{"compound": "PbHg₂Zn₂Se₅", "space_group": "R3m, #160", "method": "r²SCAN", "remark": "doubtful: the gap is so narrow that the bands may be inverted", "mean electron mass [electron masses]": 0.06}
{"compound": "ordered La₄WTe₂Se₀.₅S₀.₅", "space_group": "C2/m, #12", "method": "PET-OMat-S (machine-learned potential)", "energy of formation [eV per atom]": -0.96}
{"compound": "C4H7BrINTe2", "space_group": "Cc", "system": "+2% uniaxial strain along [001]", "method": "PET-OMat-S (machine-learned potential)", "energy relative to the unstrained cell [meV/atom]": 0.224, "uniaxial stress, positive in tension [GPa]": 0.152}
{"compound": "Cs₂PbHgCl₆", "space_group": "P4/mmm, #123", "system": "P4/mmm ordered phase, 67% dissimilar pairs", "method": "AM05", "remark": "doubtful: it includes the strain energy of another functional's geometry", "energy relative to the Fm-3m order [meV/atom]": 5.565}